Relaxed structures from a DFT study of interstitial H in amorphous In-Si oxide (In:Si = 14:1)

They can include metastable forms and reference structures, such as a clean host or a free molecule. Learned potentials proposed many of the starting structures, and made any amorphous part.

A periodic cell (HIn56O92Si4, charge +1), relaxed in r2SCAN:
153
Lattice="12.577 0 0 0 12.577 0 0 0 12.577" pbc="T T T"
In 10.951 0.395 0.051
In 0.17 3.472 0.134
Si 6.272 4.769 0.103
O 1.144 8.751 0.401
In 4.173 12.2 0.357
O 7.216 1.688 0.566
In 8.998 2.842 0.65
O 2.181 3.338 0.586
O 3.219 6.798 0.623
O 7.751 8.64 0.646
In 3.262 8.996 0.684
O 7.414 11.429 0.698
O 12.328 11.462 0.743
O 4.862 4.305 0.758
O 11.367 7.324 0.842
In 1.031 6.661 0.862
In 11.68 9.436 0.902
O 2.487 11.009 0.908
O 4.312 1.659 0.995
O 12.166 1.743 1.023
O 7.582 4.446 0.953
O 0.185 4.9 1.635
In 6.1 9.993 1.685
O 9.726 0.922 1.797
In 10.71 5.477 1.757
O 9.9 10.248 1.878
In 4.095 5.767 2.193
In 6.009 1.456 2.324
O 8.951 6.423 2.301
O 5.064 11.88 2.272
In 2.747 2.378 2.378
O 9.766 3.68 2.447
O 4.494 8.772 2.424
In 8.551 11.906 2.414
In 8.855 8.418 2.48
In 1.066 11.389 2.5
In 11.193 2.03 2.944
O 1.5 6.88 2.95
O 12.474 9.541 2.883
O 2.132 0.527 3.104
In 7.855 4.854 3.088
O 3.172 4.263 3.289
O 5.911 6.076 3.252
O 7.513 9.904 3.268
O 0.522 2.77 3.593
O 6.881 3.061 3.618
In 1.104 4.846 3.642
O 12.051 12.441 3.591
O 7.232 0.312 3.749
O 4.436 1.659 3.907
O 11.66 5.736 3.948
In 10.924 10.526 3.937
In 12.399 7.728 3.983
O 2.332 10.42 4.031
In 3.815 12.167 4.037
O 10.157 8.429 4.204
In 3.918 9.078 4.404
O 9.357 11.713 4.677
O 10.167 2.568 4.842
Si 5.598 6.504 4.815
O 4.018 7.001 4.84
In 0.739 1.008 4.907
In 8.297 1.659 4.933
O 8.536 5.554 5.032
In 5.202 3.17 5.09
O 5.103 10.755 5.074
In 7.37 10.828 5.152
In 10.558 5.031 5.546
O 6.489 7.691 5.469
O 5.769 5.124 5.672
O 1.67 5.227 5.737
In 8.756 7.674 5.821
O 0.88 8.08 5.751
O 11.84 10.388 5.82
O 2.414 12.368 5.828
O 1.63 2.54 6.084
In 1.395 10.363 6.068
O 6.934 2.505 6.332
O 11.978 0.739 6.552
O 12.116 3.993 6.638
In 2.624 6.978 6.599
O 3.256 9.246 6.577
O 8.584 9.617 6.567
In 10.487 11.825 6.591
Si 1.164 3.982 6.663
In 7.516 4.578 6.799
O 10.568 6.865 6.775
In 10.691 2.374 6.948
O 4.185 3.078 6.889
O 9.076 0.902 7.016
O 6.867 11.651 6.97
In 3.063 1.371 7.072
In 4.754 10.813 7.24
O 9.522 4.2 7.254
In 12.222 8.042 7.476
O 7.863 6.636 7.622
O 4.173 6.282 7.845
O 4.772 0.341 7.859
In 6.905 0.983 7.894
In 5.935 7.331 8.004
O 0.669 9.936 8.059
O 1.778 4.139 8.171
O 5.978 9.411 8.258
O 1.444 7.187 8.452
In 7.954 10.376 8.462
In 4.092 4.218 8.635
O 6.309 4.41 8.62
O 10.17 11.225 8.624
O 2.01 0.72 8.724
In 9.618 6.106 8.677
O 10.994 2.035 9.011
O 11.168 8.273 9.22
O 3.73 10.698 9.219
In 2.202 9.145 9.29
O 7.748 12.271 9.473
In 0.408 1.539 9.563
O 11.389 5.444 9.568
In 9.716 0.485 9.689
O 7.22 2.113 9.696
In 1.043 5.348 9.735
In 3.84 0.343 9.806
Si 7.16 3.721 9.842
O 8.643 4.358 9.843
In 11.665 10.259 9.751
O 4.146 2.472 9.968
O 5.788 7.449 10.122
In 10.581 3.688 10.441
In 5.275 9.732 10.413
O 3.193 4.981 10.484
O 7.53 9.591 10.505
O 0.305 3.334 10.623
O 9.194 6.88 10.653
O 12.101 12.506 10.658
O 0.896 9.918 10.777
O 3.382 8.505 10.919
In 11.18 7.218 11.137
O 5.349 12.232 11.137
O 6.334 4.078 11.211
In 4.178 6.608 11.231
O 9.783 1.954 11.432
O 0.554 6.427 11.421
In 7.453 7.513 11.426
In 7.264 0.365 11.536
O 2.661 0.487 11.566
O 10.713 9.426 11.608
O 9.393 12.041 11.563
In 1.205 11.673 11.815
In 3.729 3.016 11.887
H 1.093 8.988 11.991
In 8.776 10.163 12.142
O 10.66 4.303 12.479
O 6.026 6.371 12.497
O 4.955 9.97 12.5

A periodic cell (HIn56O92Si4, charge +1), relaxed in HSE06:
153
Lattice="12.577 0 0 0 12.577 0 0 0 12.577" pbc="T T T"
In 10.951 0.389 0.067
In 0.157 3.467 0.132
Si 6.283 4.754 0.076
O 1.152 8.755 0.399
In 4.166 12.206 0.366
O 7.232 1.663 0.58
In 8.996 2.831 0.649
O 2.163 3.279 0.562
O 3.225 6.808 0.635
O 7.764 8.637 0.64
O 4.855 4.304 0.701
In 3.266 9.007 0.701
O 7.436 11.413 0.713
O 11.367 7.324 0.82
O 12.331 11.459 0.756
In 1.021 6.668 0.854
In 11.679 9.434 0.91
O 2.486 11.013 0.924
O 4.321 1.663 1.005
O 12.131 1.761 1.025
O 7.566 4.424 0.959
O 0.172 4.904 1.613
In 10.699 5.479 1.732
In 6.097 10.016 1.688
O 9.733 0.903 1.809
O 9.906 10.227 1.895
In 4.096 5.717 2.156
In 6.021 1.445 2.334
O 8.95 6.424 2.301
O 5.064 11.899 2.273
In 2.753 2.366 2.362
O 9.762 3.684 2.428
O 4.492 8.828 2.432
In 8.569 11.889 2.429
In 8.843 8.418 2.491
In 1.068 11.39 2.517
In 11.178 2.039 2.946
O 1.463 6.869 2.935
O 12.471 9.529 2.889
O 2.139 0.536 3.103
In 7.863 4.848 3.085
O 3.118 4.26 3.228
O 5.876 6.05 3.231
O 7.509 9.91 3.268
O 0.488 2.771 3.606
O 6.889 3.059 3.623
In 1.077 4.84 3.626
O 12.071 12.424 3.604
O 7.264 0.314 3.746
O 4.455 1.663 3.915
O 11.652 5.74 3.952
In 12.403 7.721 3.987
O 2.338 10.434 4.042
In 10.936 10.507 3.955
In 3.812 12.179 4.043
O 10.144 8.423 4.213
In 3.93 9.099 4.413
O 9.365 11.666 4.689
O 10.155 2.551 4.83
Si 5.597 6.498 4.794
In 0.732 1.022 4.907
In 8.293 1.668 4.932
O 4.032 7.03 4.855
O 8.546 5.547 5.027
In 5.228 3.14 5.121
O 5.102 10.774 5.085
In 7.381 10.818 5.165
O 6.527 7.668 5.405
O 5.771 5.112 5.644
In 10.563 5.06 5.559
O 1.666 5.228 5.723
In 8.749 7.671 5.826
O 0.867 8.073 5.758
O 11.853 10.415 5.829
O 2.398 12.386 5.827
O 1.625 2.547 6.095
In 1.398 10.366 6.07
O 6.943 2.507 6.337
O 11.968 0.766 6.538
O 12.11 3.999 6.627
In 2.627 6.977 6.596
O 3.253 9.265 6.565
O 8.544 9.596 6.59
In 10.502 11.849 6.59
Si 1.157 3.992 6.656
In 7.515 4.59 6.782
O 10.56 6.876 6.8
In 10.679 2.382 6.939
O 4.184 3.063 6.901
O 9.073 0.902 6.98
O 6.864 11.648 6.978
In 3.046 1.37 7.084
O 9.515 4.204 7.234
In 4.756 10.809 7.25
In 12.239 8.036 7.491
O 7.851 6.63 7.619
O 4.188 6.282 7.821
O 4.761 0.331 7.864
In 6.914 0.973 7.888
In 5.937 7.322 8.036
O 0.685 9.931 8.059
O 1.767 4.17 8.161
O 5.971 9.4 8.26
O 1.461 7.198 8.448
In 7.937 10.384 8.467
In 4.091 4.221 8.632
O 6.311 4.426 8.611
O 10.195 11.246 8.626
In 9.608 6.089 8.676
O 2.012 0.76 8.751
O 10.982 2.024 9.006
O 11.213 8.285 9.237
O 3.745 10.69 9.23
In 2.199 9.157 9.304
O 7.764 12.276 9.483
In 0.39 1.538 9.576
O 7.235 2.123 9.641
O 11.377 5.444 9.571
In 9.722 0.48 9.713
In 1.039 5.357 9.734
In 3.85 0.347 9.812
Si 7.173 3.72 9.812
O 8.655 4.359 9.822
In 11.672 10.263 9.752
O 4.136 2.48 9.979
O 5.783 7.465 10.14
In 10.579 3.684 10.442
In 5.265 9.712 10.42
O 3.198 5.008 10.459
O 7.522 9.603 10.509
O 0.286 3.332 10.625
O 9.191 6.906 10.629
O 12.108 12.522 10.686
O 0.898 9.941 10.775
O 3.379 8.501 10.92
In 11.178 7.223 11.127
O 6.374 4.054 11.198
In 4.173 6.612 11.24
O 5.35 12.266 11.162
O 9.783 1.952 11.437
O 0.546 6.425 11.416
In 7.459 7.52 11.425
In 7.272 0.332 11.567
O 2.673 0.451 11.566
O 10.717 9.436 11.617
O 9.394 12.038 11.581
In 1.202 11.67 11.835
In 3.725 2.993 11.89
H 1.1 8.99 11.999
In 8.782 10.153 12.141
O 10.647 4.298 12.471
O 6.043 6.351 12.466
O 4.951 9.975 12.501

A periodic cell (In56O92Si4), relaxed in r2SCAN:
152
Lattice="12.577 0 0 0 12.577 0 0 0 12.577" pbc="T T T"
In 10.959 0.398 0.057
In 0.171 3.508 0.127
Si 6.263 4.757 0.095
In 4.181 12.195 0.326
O 7.221 1.67 0.549
In 8.999 2.833 0.64
O 2.178 3.317 0.584
O 3.242 6.765 0.59
O 7.737 8.627 0.627
In 3.182 9.008 0.622
O 4.85 4.304 0.745
O 1.17 8.723 0.657
O 7.4 11.409 0.674
O 12.328 11.479 0.743
O 11.295 7.328 0.821
In 11.792 9.415 0.828
O 7.572 4.422 0.943
In 1.055 6.697 0.865
O 2.488 11.069 0.898
O 4.321 1.651 0.975
O 12.138 1.784 1.016
O 0.192 4.93 1.628
In 10.707 5.479 1.74
In 6.082 9.964 1.655
O 9.716 0.911 1.795
O 9.92 10.231 1.812
In 4.053 5.771 2.204
In 6.017 1.431 2.307
O 8.938 6.409 2.289
O 5.068 11.872 2.253
In 2.763 2.352 2.363
O 9.765 3.678 2.436
In 8.89 8.412 2.431
O 4.473 8.763 2.384
In 8.55 11.873 2.387
In 1.064 11.361 2.488
In 11.186 2.022 2.939
O 12.444 9.537 2.91
O 1.597 6.796 2.998
O 2.125 0.516 3.105
In 7.848 4.842 3.071
O 5.901 6.055 3.233
O 7.522 9.901 3.232
O 3.208 4.214 3.307
O 0.514 2.76 3.589
O 6.876 3.048 3.601
In 1.116 4.808 3.644
O 12.045 12.435 3.578
O 7.242 0.298 3.729
O 4.448 1.63 3.897
O 11.673 5.743 3.936
In 12.467 7.71 3.938
In 10.907 10.5 3.923
O 2.332 10.407 4.014
In 3.817 12.146 4.015
O 10.125 8.419 4.191
In 3.921 9.059 4.365
O 9.354 11.691 4.66
O 10.161 2.573 4.829
Si 5.607 6.494 4.795
O 4.03 6.987 4.829
In 0.739 0.988 4.891
In 8.29 1.655 4.914
O 8.535 5.532 5.015
In 5.184 3.175 5.058
O 5.11 10.739 5.052
In 7.37 10.809 5.131
O 6.505 7.682 5.434
In 10.558 5.022 5.521
O 5.777 5.117 5.658
O 1.686 5.208 5.743
O 0.892 8.061 5.733
In 8.758 7.667 5.788
O 11.839 10.383 5.806
O 2.421 12.347 5.817
In 1.398 10.34 6.046
O 1.629 2.523 6.069
O 6.925 2.499 6.314
O 11.972 0.733 6.529
O 3.272 9.227 6.531
O 12.118 3.983 6.615
In 2.634 6.976 6.588
O 8.581 9.605 6.56
In 10.487 11.817 6.568
Si 1.166 3.963 6.657
O 10.567 6.851 6.75
In 7.519 4.564 6.787
In 10.689 2.366 6.934
O 4.179 3.075 6.865
O 9.071 0.894 6.968
O 6.867 11.636 6.956
In 3.069 1.358 7.051
O 9.524 4.192 7.239
In 4.749 10.795 7.221
In 12.229 8.01 7.452
O 7.867 6.627 7.601
O 4.776 0.33 7.839
O 4.177 6.269 7.829
In 6.922 0.97 7.877
In 5.94 7.313 7.998
O 0.676 9.888 8.018
O 1.768 4.103 8.17
O 5.978 9.396 8.245
O 1.44 7.16 8.443
In 7.954 10.37 8.452
In 4.087 4.205 8.62
O 6.301 4.411 8.607
O 10.186 11.213 8.604
O 2.004 0.713 8.697
In 9.628 6.111 8.66
O 11.004 2.033 8.993
O 11.161 8.23 9.193
O 3.726 10.687 9.196
In 2.165 9.139 9.329
O 11.387 5.42 9.539
O 7.792 12.276 9.452
In 0.429 1.547 9.574
In 9.778 0.457 9.71
O 7.188 2.107 9.675
In 1.041 5.338 9.727
In 11.656 10.22 9.723
In 3.835 0.329 9.782
Si 7.148 3.712 9.828
O 8.632 4.346 9.825
O 4.133 2.463 9.95
O 5.801 7.431 10.109
In 10.573 3.681 10.427
In 5.269 9.717 10.396
O 3.197 4.972 10.466
O 7.536 9.593 10.496
O 0.308 3.337 10.622
O 9.201 6.865 10.638
O 0.861 9.98 10.723
O 12.073 12.563 10.675
O 3.401 8.484 10.88
In 11.188 7.207 11.14
O 5.359 12.231 11.105
O 6.324 4.064 11.201
In 4.19 6.591 11.23
O 9.766 1.951 11.416
O 0.523 6.348 11.441
In 7.463 7.505 11.408
In 7.279 0.35 11.515
O 2.654 0.49 11.532
O 10.715 9.414 11.576
O 9.396 12.033 11.575
In 1.204 11.656 11.807
In 3.723 3.011 11.873
In 8.8 10.146 12.151
O 10.646 4.3 12.465
O 6.045 6.358 12.479
O 4.918 9.974 12.476

A periodic cell (HIn56O92Si4, charge -1), relaxed in r2SCAN:
153
Lattice="12.577 0 0 0 12.577 0 0 0 12.577" pbc="T T T"
Si 6.351 4.684 0.017
In 11.02 0.409 0.059
In 0.265 3.557 0.227
In 3.159 9.113 0.3
In 4.303 12.124 0.4
O 7.253 1.705 0.626
O 4.991 4.066 0.639
O 3.212 6.647 0.602
O 7.729 8.643 0.648
O 7.326 11.402 0.602
In 9.067 2.829 0.705
O 12.402 11.501 0.727
O 2.269 3.531 0.784
O 7.693 4.48 0.857
In 1.069 6.754 0.882
O 11.321 7.372 0.874
O 1.238 8.786 0.852
In 11.808 9.462 0.851
O 2.527 11.155 0.951
O 4.149 1.56 1.054
O 12.165 1.831 1.057
O 0.245 5.035 1.726
In 6.045 9.907 1.666
O 9.77 0.913 1.787
In 10.721 5.513 1.786
O 9.889 10.335 1.846
In 4.197 5.465 1.998
O 4.321 8.773 2.103
In 5.929 1.587 2.323
O 8.949 6.471 2.318
O 5.131 11.804 2.32
In 8.407 11.984 2.28
In 8.894 8.484 2.44
In 2.675 2.314 2.503
O 9.777 3.715 2.514
In 1.063 11.356 2.504
O 12.369 9.599 2.944
In 11.221 2.026 2.982
In 7.796 4.915 3.035
O 1.522 7.009 3.149
O 2.121 0.429 3.23
O 5.812 6.221 3.17
O 7.518 9.975 3.214
O 6.464 3.375 3.378
O 3.252 4.242 3.393
O 7.301 0.549 3.611
O 0.613 2.789 3.59
In 2.993 8.441 3.601
O 12.015 12.521 3.564
In 1.161 4.892 3.716
In 10.837 10.696 3.878
O 4.38 1.592 3.958
O 11.692 5.773 3.984
In 12.212 7.822 4.104
O 2.292 10.313 4.069
In 3.872 12.008 4.074
O 10.099 8.488 4.212
Si 5.592 6.644 4.75
O 9.266 11.776 4.83
In 0.769 0.954 4.949
O 10.239 2.502 4.893
O 4.033 7.186 4.944
In 5.092 3.278 4.999
O 8.567 5.484 4.977
In 8.483 1.351 5.106
In 7.3 10.603 5.216
O 5.14 10.772 5.191
O 6.64 7.752 5.297
In 10.57 4.93 5.505
O 5.769 5.253 5.623
O 11.844 10.408 5.71
O 1.752 5.223 5.792
In 8.78 7.615 5.797
O 0.883 8.088 5.77
O 2.424 12.277 5.865
O 1.686 2.512 6.083
In 1.395 10.325 6.131
O 6.99 2.439 6.199
O 11.993 0.682 6.543
O 12.177 3.973 6.604
O 8.635 9.547 6.592
Si 1.225 3.953 6.684
In 7.538 4.498 6.669
O 10.608 6.82 6.726
In 2.669 7.043 6.7
In 10.541 11.739 6.674
O 4.23 3.073 6.864
In 10.803 2.355 7.042
O 6.98 11.617 7.015
In 3.137 1.321 7.052
O 3.066 9.232 7.09
O 9.178 0.891 7.184
O 9.552 4.152 7.21
In 4.77 10.742 7.249
In 12.219 7.979 7.544
O 7.904 6.57 7.567
O 4.82 0.33 7.887
In 6.907 0.953 7.907
O 4.187 6.233 7.912
In 5.991 7.19 8.042
O 0.512 9.932 8.067
O 1.788 4.088 8.205
O 6.053 9.283 8.2
O 6.375 4.395 8.52
O 1.408 7.152 8.483
In 8.009 10.354 8.483
In 4.096 4.165 8.647
O 2.029 0.671 8.674
In 9.64 6.071 8.659
O 10.171 11.165 8.674
O 11.15 2.044 9.091
O 11.095 8.256 9.241
In 2.233 9.261 9.208
O 3.928 10.712 9.232
O 7.788 12.26 9.526
O 7.285 2.125 9.637
O 11.409 5.457 9.553
In 9.82 0.476 9.708
Si 7.25 3.73 9.738
In 3.785 0.32 9.846
In 0.614 1.583 9.824
O 8.743 4.331 9.756
In 1.057 5.376 9.765
In 11.712 10.249 9.81
O 4.152 2.47 9.953
O 5.839 7.344 10.159
In 5.345 9.562 10.32
In 10.661 3.7 10.49
O 3.154 4.946 10.473
O 7.572 9.515 10.487
O 0.322 3.478 10.715
O 9.194 6.802 10.693
O 12.038 12.493 10.667
O 3.421 8.427 10.813
O 0.969 9.993 10.757
O 6.447 4.148 11.085
In 4.176 6.518 11.245
In 11.174 7.229 11.157
H 3.127 11.546 11.21
O 5.314 0.108 11.264
O 2.032 1.191 11.429
In 7.317 0.466 11.518
O 9.79 1.989 11.453
O 0.535 6.465 11.46
In 7.478 7.441 11.496
O 10.708 9.431 11.631
O 9.405 12.078 11.616
In 1.327 11.777 11.787
In 3.532 2.83 11.887
In 8.769 10.185 12.119
O 5.012 10.019 12.363
O 10.726 4.327 12.543
O 6.002 6.286 12.543

A periodic cell (HIn56O92Si4, charge -1), relaxed in HSE06:
153
Lattice="12.577 0 0 0 12.577 0 0 0 12.577" pbc="T T T"
Si 6.351 4.691 0.007
In 11.02 0.411 0.077
In 0.243 3.566 0.222
In 3.16 9.121 0.306
In 4.295 12.124 0.405
O 7.276 1.671 0.649
O 4.979 4.097 0.622
O 3.219 6.651 0.588
O 7.755 8.638 0.628
O 7.333 11.382 0.611
In 9.065 2.83 0.706
O 2.239 3.475 0.748
O 12.403 11.503 0.733
O 1.225 8.78 0.786
O 7.672 4.468 0.872
In 1.073 6.758 0.859
O 11.307 7.38 0.857
In 11.806 9.465 0.855
O 2.52 11.153 0.964
O 4.168 1.561 1.068
O 12.131 1.855 1.054
O 0.236 5.054 1.706
In 6.044 9.908 1.668
O 9.776 0.912 1.8
In 10.711 5.523 1.763
O 9.884 10.338 1.885
In 4.196 5.478 1.99
O 4.312 8.782 2.106
In 5.95 1.566 2.335
O 8.949 6.471 2.335
O 5.124 11.799 2.316
In 8.42 11.985 2.258
In 8.891 8.483 2.443
In 2.68 2.327 2.497
O 9.781 3.725 2.494
In 1.063 11.37 2.515
O 12.372 9.601 2.938
In 11.218 2.035 2.984
In 7.811 4.901 3.046
O 1.502 7.036 3.131
O 2.136 0.442 3.228
O 5.798 6.198 3.195
O 7.492 9.931 3.232
O 3.177 4.268 3.307
O 6.524 3.327 3.402
O 7.321 0.501 3.628
O 0.6 2.791 3.587
In 2.991 8.431 3.598
O 12.035 12.518 3.566
In 1.143 4.902 3.695
In 10.848 10.694 3.888
O 4.407 1.588 3.954
O 11.691 5.782 3.989
In 12.213 7.825 4.098
O 2.302 10.304 4.07
In 3.869 12.011 4.072
O 10.097 8.479 4.22
Si 5.545 6.567 4.782
In 0.776 0.973 4.939
O 10.23 2.481 4.877
O 3.99 7.133 4.928
O 9.292 11.758 4.858
O 8.568 5.502 4.99
In 8.505 1.33 5.11
In 5.208 3.155 5.07
In 7.311 10.662 5.206
O 5.153 10.827 5.213
O 6.551 7.652 5.44
In 10.579 4.977 5.528
O 5.755 5.158 5.606
O 11.861 10.449 5.709
O 1.733 5.227 5.771
In 8.757 7.61 5.811
O 0.863 8.087 5.773
O 2.414 12.284 5.862
O 1.691 2.518 6.083
In 1.397 10.316 6.124
O 7.023 2.427 6.217
O 12.009 0.723 6.532
O 12.173 3.974 6.589
O 8.551 9.521 6.583
Si 1.221 3.96 6.668
In 7.544 4.516 6.688
In 2.66 7.034 6.702
In 10.584 11.785 6.678
O 10.595 6.838 6.754
O 4.237 3.03 6.888
In 10.8 2.37 7.037
O 7.004 11.655 7.013
In 3.112 1.312 7.072
O 3.065 9.239 7.085
O 9.201 0.901 7.166
O 9.555 4.159 7.193
In 4.763 10.766 7.255
O 7.901 6.558 7.595
In 12.23 7.969 7.558
O 4.818 0.331 7.904
In 6.916 0.954 7.925
O 4.226 6.24 7.852
In 5.991 7.266 7.972
O 0.516 9.917 8.055
O 1.784 4.114 8.184
O 6.045 9.338 8.209
O 6.378 4.355 8.519
O 1.415 7.15 8.475
In 8.005 10.382 8.469
In 4.102 4.176 8.635
O 2.027 0.686 8.697
In 9.633 6.055 8.671
O 10.189 11.169 8.659
O 11.144 2.035 9.089
In 2.237 9.28 9.198
O 3.919 10.72 9.234
O 11.137 8.255 9.265
O 11.4 5.442 9.548
O 7.825 12.27 9.534
O 7.276 2.109 9.649
In 9.851 0.46 9.739
Si 7.253 3.711 9.739
O 8.746 4.309 9.746
In 0.605 1.571 9.846
In 1.056 5.374 9.758
In 11.714 10.24 9.802
In 3.785 0.328 9.859
O 4.122 2.486 9.974
O 5.83 7.382 10.12
In 5.332 9.574 10.321
O 3.163 5.007 10.412
In 10.661 3.689 10.488
O 7.57 9.537 10.474
O 0.318 3.466 10.713
O 9.193 6.815 10.677
O 0.975 10.04 10.72
O 12.014 12.506 10.681
O 3.413 8.446 10.815
O 6.47 4.123 11.094
In 4.181 6.545 11.222
In 11.168 7.227 11.16
H 3.156 11.534 11.244
O 5.316 0.12 11.28
O 2.031 1.154 11.428
In 7.318 0.46 11.524
O 9.794 1.992 11.466
O 0.512 6.437 11.455
In 7.472 7.466 11.453
O 10.711 9.448 11.638
O 9.398 12.085 11.646
In 1.328 11.769 11.802
In 3.537 2.795 11.905
In 8.768 10.183 12.104
O 5.015 10.012 12.369
O 10.717 4.338 12.53
O 6.019 6.29 12.489

A periodic cell (HIn56O92Si4, charge +1), relaxed in r2SCAN:
153
Lattice="12.577 0 0 0 12.577 0 0 0 12.577" pbc="T T T"
In 10.948 0.387 0.048
Si 6.288 4.751 0.088
In 0.182 3.45 0.179
In 4.163 12.207 0.356
O 7.199 1.683 0.563
O 2.188 3.325 0.612
O 3.21 6.75 0.625
O 7.727 8.639 0.646
O 1.162 8.729 0.617
In 3.183 9.014 0.646
In 8.99 2.818 0.666
O 4.882 4.271 0.739
O 11.336 7.295 0.741
O 7.388 11.418 0.688
O 12.322 11.473 0.751
O 7.599 4.446 0.945
In 11.772 9.422 0.858
O 2.481 11.066 0.912
O 4.3 1.65 1.016
O 12.147 1.736 1.045
In 1.046 6.742 1.014
O 0.218 4.95 1.616
In 10.713 5.477 1.749
In 6.068 9.972 1.666
O 9.707 0.91 1.797
O 9.903 10.234 1.836
In 4.117 5.729 2.173
In 6.003 1.451 2.329
O 8.96 6.427 2.299
O 5.06 11.872 2.27
In 2.743 2.366 2.408
O 9.772 3.676 2.446
O 4.463 8.772 2.395
In 8.529 11.888 2.403
In 8.857 8.426 2.466
In 1.051 11.373 2.5
O 12.427 9.541 2.919
In 11.18 2.008 2.959
O 2.114 0.518 3.126
In 7.86 4.855 3.082
O 1.516 6.859 3.093
O 5.915 6.074 3.244
O 7.509 9.918 3.248
O 3.198 4.249 3.309
O 0.519 2.781 3.579
O 6.873 3.066 3.609
O 12.031 12.456 3.59
O 7.226 0.314 3.743
In 1.114 4.838 3.675
O 4.432 1.649 3.92
O 11.647 5.733 3.936
In 10.894 10.537 3.926
In 12.374 7.737 4.026
O 2.319 10.416 4.027
In 3.811 12.156 4.033
O 10.126 8.429 4.216
In 3.901 9.067 4.376
O 9.34 11.723 4.682
Si 5.61 6.511 4.807
In 0.737 1 4.904
In 8.292 1.654 4.93
O 10.158 2.578 4.853
O 4.035 7.011 4.856
O 8.537 5.54 5.029
In 5.191 3.185 5.08
O 5.095 10.738 5.064
In 7.361 10.813 5.148
O 6.517 7.696 5.439
In 10.554 5.018 5.534
O 5.775 5.133 5.669
O 1.681 5.225 5.762
In 8.754 7.676 5.824
O 0.874 8.086 5.771
O 11.82 10.394 5.806
O 2.416 12.359 5.834
In 1.383 10.362 6.046
O 1.641 2.541 6.051
O 6.933 2.51 6.322
O 11.973 0.745 6.544
O 12.121 3.993 6.64
In 2.627 6.992 6.601
O 3.25 9.247 6.58
O 8.585 9.623 6.578
In 10.482 11.83 6.59
Si 1.169 3.967 6.661
In 7.522 4.578 6.789
O 10.573 6.853 6.782
O 4.191 3.08 6.891
O 9.079 0.913 7.036
In 10.695 2.376 6.961
O 6.859 11.654 6.958
In 3.063 1.373 7.061
In 4.751 10.812 7.228
O 9.534 4.215 7.268
In 12.212 8.057 7.481
O 7.861 6.638 7.617
O 4.171 6.276 7.848
O 4.767 0.343 7.858
In 6.896 0.985 7.884
In 5.933 7.324 8.012
O 0.657 9.948 8.02
O 1.773 4.086 8.173
O 5.974 9.407 8.252
O 1.424 7.183 8.45
In 7.948 10.383 8.467
In 4.105 4.215 8.639
O 6.328 4.422 8.618
O 10.162 11.269 8.63
O 2.007 0.757 8.723
In 9.628 6.103 8.672
O 11.014 2.076 9.032
O 11.134 8.319 9.204
O 3.74 10.712 9.219
In 2.188 9.212 9.267
O 7.724 12.273 9.47
In 0.43 1.577 9.611
In 9.684 0.535 9.684
O 7.285 2.128 9.658
In 1.058 5.354 9.687
O 11.42 5.529 9.685
In 11.66 10.311 9.733
In 3.832 0.353 9.803
Si 7.196 3.73 9.826
O 8.678 4.378 9.839
O 4.173 2.484 9.982
O 5.756 7.469 10.129
In 5.262 9.724 10.404
In 10.597 3.709 10.471
O 3.152 4.995 10.461
O 7.519 9.606 10.515
O 9.145 6.904 10.616
O 0.332 3.406 10.652
O 0.866 9.972 10.714
O 12.101 12.568 10.695
O 3.302 8.458 10.891
In 11.102 7.316 11.124
O 5.332 12.245 11.144
O 6.373 4.069 11.198
In 4.166 6.597 11.243
H 1.225 7.548 11.236
O 0.709 6.723 11.333
O 9.783 1.975 11.443
In 7.423 7.532 11.427
In 7.255 0.339 11.548
O 2.641 0.514 11.553
O 10.706 9.464 11.601
O 9.373 12.058 11.556
In 1.208 11.647 11.818
In 3.72 2.971 11.906
In 8.781 10.169 12.16
O 10.701 4.303 12.496
O 6.021 6.351 12.487
O 4.912 9.949 12.474
